## CsTaO(OH)4 (space group Imm2)
r²SCAN results
E_hull (compound itself excluded from the hull): 3 meV per atom

## BaCd2As2 (space group P63/mmc)
r2SCAN+rVV10 results
E_hull (compound itself excluded from the hull): 20 meV per atom

## Ni2PtSi (space group I4/mcm)
r²SCAN results
E_hull (compound itself excluded from the hull): 19 meV per atom
electronic density of states at the Fermi level N(EF): 0.27 per eV per atom

## Sn2SrCl6 (space group #19)
r2SCAN+rVV10 results
E_hull (compound itself excluded from the hull): 9 meV per atom